- Sb 6-atom cluster supported on TiN(111) with a complete F layer occupying the next layer of N sites, best structure from the search, no reaction with the substrate: PBEsol (remark: the same calculation in r2SCAN+rVV10 missed its lab check; rests on an intact structure that is metastable against reacting with the surface; an idealized termination) binding energy per atom relative to isolated adatoms (positive = bound) 2.57 eV, adatom detachment energy (one atom, final state an isolated adatom) 3.15 eV
- H_i near the SiO2/Si0.75Ge0.25(110) interface, Si0.75Ge0.25 strained to Si, distance from interface 2 9.4 Å into Si0.75Ge0.25, charge +1 structure bonded to 1 Ge + 1 Si, charge -1 structure bonded to 1 Si: TASK (remark: one site in one model; shallow levels aren't counted; includes a wider rearrangement of the stack; its depth differs with its charge) stable charge state q at E_F = E_V (Si0.75Ge0.25) 1 e, charge state with the lowest formation energy for E_F at the CBM of Si0.75Ge0.25 -1 e
- CHOH on Ru(0001) + 3.1 Me-amd/nm² precoverage, 1.59 nm² cell, Me-amd: N,N'-dimethylacetamidinate: RPBE//rev-vdW-DF2 (remark: the same calculation in rev-vdW-DF2 missed its lab check on clean surfaces; an adsorbed state may be short-lived) ΔE_form with CH4, H2O and H2 gases as the energy reference 2.81 eV
- initially bare Mo(211), after adsorbing 12.4 N per nm², 0.97 nm² cell: r2SCAN+rVV10 (remark: a rebuilt layer, which a real surface needn't reach; r2SCAN+rVV10's magnetism here may be an artefact) initial-state mean Bader charge of the surface molybdenum atoms that go on to bond 3 added N -0.08 e, Q_Bader (mean, after modification) of surface Mo bonded to 3 added N 1.15 e, d_bb(Mo–Mo), mean over intact back bonds, before modification, surface Mo bonded to 3 added N 2.676 Å, average length of the unbroken Mo–Mo back bonds after surface modification, for surface Mo atoms with 3 added N attached 2.921 Å
- amorphous In-Ga-O with In:Ga = 3:1, O atom (bonded to 4 In at 2.10 to 2.33 Å), defect-free quenched configuration #7: HSE06 on r2SCAN geometries (remark: such values missed their lab check; a learned potential made the glass) nuclear quadrupole coupling constant C_Q of ¹⁷O -2.83 MHz
- Sb_4 adsorbed on pristine β-Si3N4(0001), best structure from the search, no reaction with the substrate: r2SCAN+rVV10 (remark: this method missed its lab check; the surface is metastable, as it has a lower form) binding energy per atom relative to isolated adatoms (positive = bound) 0.90 eV, average energy per atom needed to remove all atoms of the cluster from the surface to vacuum as free atoms 3.97 eV, binding energy relative to separate adsorbed clusters of 2 and 2 atoms (positive if bound) 0.84 eV
- amorphous mixed oxide of indium, gallium and zinc in the atomic proportions 1:4:1, O atom (neighbours Ga at 1.84 Å (which has 4 O), Ga at 1.89 Å (4 O), Zn at 1.96 Å (4 O)), pristine, quenched model 7, 1 eV broadening, energies calibrated against the measured ZnO peak: r2SCAN with half a core hole (remark: such values missed their lab check; a learned potential made the glass) O K-edge absorption onset at a cross section of 0.25 Mb 532.51 eV, center of mass of the O K-edge XAS spectrum between 528 and 548 eV 539.05 eV, energy of the 1st of 3 peaks in the oxygen K-edge X-ray absorption spectrum 536.2 eV, E_peak (O K-edge XAS, 2nd of 3 peaks) 537.9 eV, E_peak (O K-edge absorption, peak 3 of 3) 539.5 eV
- cubic boron nitride, silicon-vacancy pair (Si_B–Va_B), charge -1, spin 1/2, about Cs symmetry, nucleus: Si with 4 N at 1.62 to 1.74 Å, part of the defect, 3.97 Å from the atom with the most spin: HSE06 (remark: the isotropic part lacks core polarization) weakest principal silicon-29 hyperfine coupling -0.19 MHz, ²⁹Si A-tensor principal component of second-largest magnitude -0.49 MHz, largest-magnitude principal value of the ²⁹Si hyperfine tensor -2.09 MHz
- amorphous Ga-Zn-O with Ga:Zn = 1:2, Ga atom (neighbours O at 1.88, 1.91, 1.91, 1.98 and 2.01 Å; nearest metal Zn at 2.83 Å; 4.62 Å from the defect) at an O vacancy (charge +1; the missing O was bonded to 3 Ga and 1 Zn; nearest metals Ga at 1.7 Å, Ga at 1.9 Å, Ga at 2.3 Å, Zn at 2.4 Å and Ga at 3.1 Å): LAK on r2SCAN geometries (remark: not checked against measurements; a learned potential made the glass; the isotropic part lacks core polarization; this form is never the stable one in HSE06) isotropic hyperfine coupling a_iso of gallium-69 39.3 MHz, smallest-magnitude ⁶⁹Ga A-tensor principal value 35.8 MHz, principal value of A(⁶⁹Ga) with the second-largest magnitude 36.7 MHz, largest-magnitude principal component of the gallium-69 hyperfine interaction 45.4 MHz
- interstitial-type H defect near the boundary of non-crystalline Al2O3 on non-crystalline Si3N4, host a-Si3N4, depth from interface 2: 4.0 Å, bonded neighbors: 1 N at q = +1, 1 N at q = -1: r2SCAN (remark: one site in one model; shallow levels aren't counted; the H stays a proton, with its electrons on the stack's own atoms) stable charge state at the a-Si3N4 VBM 1 e, stable charge state at the CBM of amorphous Si3N4 -1 e
- diamond cubic Si [Fd-3m], Au on Si's site next to interstitial Mn, net spin 4 μB at charge 0 and 5 μB at charge -1: HISS (remark: such values missed their lab check) vertical PL energy, conduction band electron captured by the defect at q = 0 0.34 eV, vertical photoionization energy for electron emission from charge state -1 0.55 eV, E_em for hole capture at q = -1 (vertical, if radiative) 0.88 eV, vertical hole photoionization energy of the defect in charge state 0 1.08 eV
- tetragonal strontium titanium trioxide [I4/mcm], sodium-hydrogen pair (Na_Sr–H_i), charge 0, atom: Na with 1 H at 2.21 Å, 10 O at 2.41 to 3.05 Å and 2 Ti at 3.05 to 3.07 Å, part of the defect: r2SCAN ΔSCF (remark: such values missed their lab check, which had only other elements) Na 1s core-level shift with respect to Na_Sr in the -1 charge state -0.14 eV, Na 1s initial-state CLS vs. Na_Sr (q = -1) 0.03 eV, Na 1s XPS shift due to final-state effects (referenced to sodium substituting for strontium in the -1 charge state) -0.17 eV
- amorphous In-Ga-Zn oxide (In:Ga:Zn = 3:2:1), O atom (bonded to 1 In and 3 Zn; 3.93 Å from the defect) at interstitial H (charge -1; as H on metal; nearest metals Zn at 1.8 Å, In at 1.9 Å, Ga at 2.6 Å, Ga at 3.0 Å and In at 3.0 Å): HSE06 on r2SCAN geometries (remark: such values missed their lab check; a learned potential made the glass; usually not the lowest form at this charge) nuclear quadrupole coupling constant C_Q of ¹⁷O -2.10 MHz
- hydroxylated (001) surface of anatase TiO2 with 4.7 terminal OH groups per nm², N atom (bonded to 3 H, and to Ti of the surface) of intact adsorbed NH3, coverage = 0.78/nm2: PBEsol ΔSCF on r2SCAN+rVV10 geometries (remark: the real surface's full reconstruction is left out; at best metastable, as a reacted form is lower) binding energy E_b of the nitrogen 1s level with respect to the vacuum level of the surface without adsorbates (calibrated to one measured line) 405.76 eV
- wet-etch step in which aqueous NH2O⁻ breaks the Ge-Si bond of the SiGe cluster model GeH2(OH)-SiH3, with 3 extra explicit water molecules and 1 M etchant, via an associative route: ωB97M-V/C-PCM//B3LYP-D4 (remark: this method missed its lab check) ΔG_RC relative to isolated reactants (T = 25 °C) -2.0 kJ mol⁻¹, ΔG‡(TS1) vs. separated reactants (Ge–O formation + H transfer, 25 °C) 18.3 kJ mol⁻¹, ΔG of the first intermediate (adduct) vs. separated reactants at 25 °C 3.7 kJ mol⁻¹, G(TS2) − G(separated reactants) for the Ge–Si bond-breaking step at 25 °C 69.5 kJ mol⁻¹, G_rel of intermediate 2 after bond scission and attachment of a new group to the center (25 °C, reference: separated reactants) 61.9 kJ mol⁻¹, free energy of the third activated complex (H transfer) relative to the sum of the individual reactant free energies at 25 °C 72.0 kJ mol⁻¹
- cyclo[C(CH3)(O)CHCHCHCH](ads) → MeCp(ads) + O(ads) on Pt(111): rev-vdW-DF2 C-O bond length in the transition state (breaking bond) 1.97 Å, TS imaginary mode frequency with a frozen slab (absolute value) 356 cm-1, Q_ads^TS (Bader, net) -0.40 e, ΔZPE‡ (forward) -0.06 eV
- A-lanthanum sesquioxide, scandium replacing lanthanum (Sc_La), charge -1, spin 1/2, about Cs symmetry, nucleus: Sc with 4 O at 2.00 to 2.02 Å, part of the defect, 3.52 Å from the atom with the most spin: PBEsol on HSE06 geometries (remark: transition-metal guests' couplings missed their lab check; the cell is far too small for this state) a_iso(⁴⁵Sc) 9.97 MHz, axial anisotropic part b of the scandium-45 hyperfine tensor (A∥ = a + 2b) -0.69 MHz
- rock-salt tantalum(IV) carbide [Fm-3m], hafnium replacing tantalum (Hf_Ta): RPBE (remark: not checked against measurements) one third of the trace of the isotropic elastic dipole tensor, Tr(P)/3 (positive if the defect expands the lattice) 4.6 eV
- CaF2 [Fm-3m], Hf migration by the interstitial mechanism, path: the lowest for long-range travel, charge +2: HSE06 (remark: not checked against measurements) activation barrier for hopping 2.68 eV
- reaction MoO2Br2* → MoO2Br* + Br* on Si-terminated tetragonal MoSi2(112) precovered with 6.5 CH3 per nm², A = 1.24 nm²: harmonic transition-state theory on r2SCAN+rVV10//rev-vdW-DF2 (remark: the same calculation in rev-vdW-DF2 missed its lab check on clean surfaces' barriers; the surface itself rearranges; the layer rearranges into a higher form than its reference, and a lower one may exist; it may split as it lands; the layer has a lower arrangement that the search missed; the saddle has no imaginary mode on a rigid slab; may include a further rebuilding of the surface; may be too fast, as any rise to the separated fragments isn't counted) log10 of the rate constant of the forward reaction in s⁻¹ at 200 °C 7.7, log10 of the rate constant of the forward reaction in s⁻¹ at 300 °C 8.5, log10 of the rate constant of the forward reaction in s⁻¹ at 400 °C 9.1
- cubic yttrium sesquioxide [Ia-3], nitrogen-silicon pair (N_O–Si_Y), charge 0, C1 symmetry, local vibrational mode: the 4th highest of 4, mainly a stretch of O-Si: r2SCAN (remark: its lab check passed, but had no case like this) harmonic ¹⁴N → ¹⁵N isotope shift for the defect N atom -1.0 cm-1, harmonic vibrational frequency shift on substituting ³⁰Si for the defect's ²⁸Si -6.1 cm-1, Δω_harm (¹⁶O → ¹⁸O at an O site 1.73 Å from the defect Si) -12.1 cm-1
- amorphous Ga-Zn oxide (Ga:Zn = 1:1), Ga atom (with a share of the trapped electrons; neighbours O at 1.94, 1.95 and 1.95 Å; nearest metal Zn at 2.35 Å; 2.52 Å from the defect) at interstitial H (charge -1; as a hydroxyl; nearest metals Ga at 2.5 Å, Zn at 2.6 Å, Zn at 2.7 Å, Ga at 2.7 Å and Ga at 3.6 Å): LAK on r2SCAN geometries (remark: such values missed their lab check; a learned potential made the glass; metals trap two of the electrons; includes a lasting rearrangement of the glass) ⁷¹Ga QCC (C_Q) -36.5 MHz, quadrupolar asymmetry parameter η_Q 0.26
- 4H-carborundum, defect pair of antisite carbon on the silicon sublattice and vanadium replacing silicon, 4H polytype, charge +1, on the Si site with 4 C at 1.88 to 1.89 Å and the Si site with 4 C at 1.89 to 1.90 Å, atom: Si with 4 C at 1.87 to 1.92 Å, 3.0 Å from the defect: PBEsol ΔSCF on r2SCAN geometries (remark: such values missed their lab check; the frozen core may make Si's shifts 10 to 20% too large) Si 2p BE shift referenced to the same crystallographic site in the pristine host 0.46 eV, Si 2p core-level shift with respect to the site-averaged pristine bulk value 0.44 eV
- hafnon (hafnium(IV) silicate), cadmium replacing silicon (Cd_Si), Δμ_i = 0 for all elements, relative to the elemental phases: rev-vdW-DF2 with HSE06 band edges (remark: not converged with the cell's size; not checked against measurements) defect formation energy E^f for a mid-gap Fermi level 8.60 eV, energetically most favorable charge state, Fermi level halfway between VBM and CBM -2 e
- corundum (aluminum(III) oxide), carbon-chlorine pair (C_Al–Cl_O), charge +1, spin 1/2, about C1 symmetry, nucleus: Cl with 3 Al at 2.13 to 2.27 Å and 1 C at 2.39 Å, part of the defect, 2.39 Å from the atom with the most spin: HSE06 spin density integrated over the atom's Voronoi cell 0.052 electrons, PAW-sphere s spin population of the atom 0.007 electrons, l = 1 component of the spin population in the atom's PAW sphere 0.022 electrons, integrated d spin density inside the atomic PAW sphere 0.010 electrons
- 2H-molybdenum(IV) telluride [P63/mmc], lead replacing molybdenum (Pb_Mo), Δμ_i = 0 for all elements, relative to the elemental phases: rev-vdW-DF2 with HSE06 band edges (remark: not checked against measurements) defect formation energy E^f for a mid-gap Fermi level 3.73 eV, energetically most favorable charge state, Fermi level halfway between VBM and CBM 0.00 e
- amorphous HfO2 with 6.7 OH per nm², then modified (OH replaced by Cl: 3.3 per nm²), recoil ejection of Hf from the surface, kick along the outward normal to the Hf atom, which has 5 Hf-O and 2 Hf-Cl bonds to the surface and lies 3.39 Å below the highest atom, 1.19 nm² cell at 0 K, one trajectory after a recoil of 15.57 eV, the departing fragment being the kicked atoms with any ligands that hung on them, less any that have broken away: r2SCAN molecular dynamics (remark: may be off, as the trajectory didn't conserve energy well; a learned potential made the glass) departing fragment's kinetic energy normal to the surface at 13.3 fs 13.13 eV, departing fragment's kinetic energy normal to the surface at 28.3 fs 8.90 eV, departing fragment's kinetic energy normal to the surface at 44.8 fs 5.79 eV, departing fragment's kinetic energy normal to the surface at 67.3 fs 3.70 eV, departing fragment's kinetic energy normal to the surface at 95.8 fs 2.48 eV, departing fragment's kinetic energy normal to the surface at 128.5 fs 1.89 eV
- α-cristobalite SiO2(101) with 4.9 single silanols per nm², gain peak (mostly the B-O stretch of O bonded to B and Hf) in the infrared difference spectrum (after less before, reacting groups only, field normal to the surface, 20 cm-1 line width) of the step B-O-H* + Hf(NMe2)4 → B-O-Hf(NMe2)3* + HNMe2 (earlier: BCl3 binds at O-H and loses Cl as HCl, then H2O replaces the grafted group's Cl with OH, releasing HCl (twice)), 1.6 nm² cell: r2SCAN+rVV10 (remark: such values missed their lab check in r2SCAN+rVV10; the product may have lower forms) harmonic frequency 1375 cm-1
- zinc-blende GaP [F-43m], S on P's site next to a vacancy of Ga, charge -1, spin 1/2, about Cs symmetry, nucleus: S with 3 Ga at 2.34 to 2.35 Å, part of the defect, 3.77 Å from the atom with the most spin: r2SCAN on HSE06 geometries ³³S NQCC 17.9 MHz, spin density integrated over the atom's Voronoi cell 0.005 electrons
- gas-phase oxidative addition TaHCp2 + NH3 → TaH2(NH2)Cp2: PBE0-D3(BJ)//ωB97X-D3(BJ) (remark: the same calculation in ωB97M-V missed its lab check on activation energies; strong spin-orbit coupling is left out) enthalpy barrier at 298 K with respect to the free reactants on the triplet potential energy surface 116.4 kJ mol⁻¹
- 2H-moly disulfide [P63/mmc], fluorine-oxygen pair (F_S–O_S), 2H, expt. lattice, q = +1, defect point group C_3v: HSE06 mean separation of the defect's oxygen atom from 3 neighbouring molybdenum atoms 2.028 Å, mean separation of the defect's fluorine atom from 3 neighbouring molybdenum atoms 2.205 Å
- amorphous mixed oxide of indium, gallium and zinc in the atomic proportions 3:1:1, Zn atom (bonded to 4 O; 2.23 Å from the defect) at an O vacancy holding one H (charge +1; as H on metal; the missing O was bonded to 3 In and 1 Zn; nearest metals In at 2.1 Å, In at 2.2 Å, Zn at 2.2 Å, In at 2.4 Å and Ga at 2.9 Å): r2SCAN (remark: not checked against measurements; a learned potential made the glass; without the cell's charged background, about 0.2 eV higher per unit of positive charge; with the core hole its sign may differ) initial-state zinc 1s core-electron binding energy minus its mean value in the film without defects -0.03 eV, initial-state Zn 1s core-level binding energy shift relative to the same atom in the defect-free structure 0.14 eV